We ran transition-state theory on rev-vdW-DF2//r²SCAN+rVV10 on the reaction [C6H5N]H* + MoCl5 → [C6H5N]MoCl4* + HCl at a full inhibitor layer of aniline (bound by aniline → C6H6N* + H*; 1.4 per nm²) on dried non-crystalline SiO$_2$ featuring exposed, strained Si sites and free OH groups at an areal density of 1.4 nm⁻² (cell footprint 1.45 nm², gas pressure set to 10 Pa) (remark: not checked against measurements; one patch of a glass that a learned potential made; the slab has a lower form; with estimated vibrations) and found that its base-10 logarithm of the per-site net rate in s⁻¹ at 250 °C, assuming no competing reactions is -7.3, its base-10 logarithm of the per-site net rate in s⁻¹ at 400 °C, assuming no competing reactions is -5.8 and its base-10 logarithm of the per-site net rate in s⁻¹ at 550 °C, assuming no competing reactions is -4.8. We ran transition-state theory on r²SCAN+rVV10 on the reaction Ru(dmbd)(CO)2* + H2 → Ru(dmbd)(CO)2(H2) (which leaves the surface) on amorphous Si3N4 with 4.3 NH2 and 4.3 NH per nm², carrying the product of Ru(dmbd)(CO)3 → Ru(dmbd)(CO)2* + CO (cell footprint 1.16 nm², gas pressure set to 10 Pa) (remark: not checked against measurements; its edge-sharing tetrahedra may be unusually reactive; one patch of a glass that a learned potential made; the slab has a lower form) and found that its base-10 logarithm of the per-site net rate in s⁻¹ at 150 °C, assuming no competing reactions is -7.3, its base-10 logarithm of the per-site net rate in s⁻¹ at 250 °C, assuming no competing reactions is -4.9, its base-10 logarithm of the per-site net rate in s⁻¹ at 350 °C, assuming no competing reactions is -3.3 and its base-10 logarithm of the per-site net rate in s⁻¹ at 450 °C, assuming no competing reactions is -2.1.